Simulation summary

[PBEsol on HSE06 geometries] rutile GeO2 (P42/mnm), N on O's site next to N on O's site, charge +1, spin 1/2, about C1 symmetry, nucleus: Ge with 5 O at 1.84 to 1.93 Å and 1 N at 1.93 Å, 1.93 Å from the atom with the most spin (remark: this charge is never the stable one; the sign means little, as η is near 1): nuclear quadrupole coupling constant CQ of ⁷³Ge = -26.7 MHz